- Cu2 Mg1 S8 Sn3 in R3̄m, temperature: 300 K: DFT (r2SCAN) frequency below which heat is carried in 100 nm grains (50%) 71 cm-1, frequency below which heat is carried in 100 nm grains (90%) 238 cm-1
- Mg1 O5 Se2 in Pbcn, temperature: 600 K: DFT (r2SCAN) frequency below which heat is carried in 100 nm grains (50%) 59 cm-1, frequency below which heat is carried in 100 nm grains (90%) 279 cm-1
- Na2 O4 Pd3 in Immm, temperature: 600 K: DFT (r2SCAN) frequency below which heat is carried in 100 nm grains (50%) 106 cm-1, frequency below which heat is carried in 100 nm grains (90%) 202 cm-1
- Lu1 O3 Ti1 in Pnma, temperature: 600 K: r²SCAN+U frequency below which heat is carried in 100 nm grains (50%) 73 cm-1, frequency below which heat is carried in 100 nm grains (90%) 381 cm-1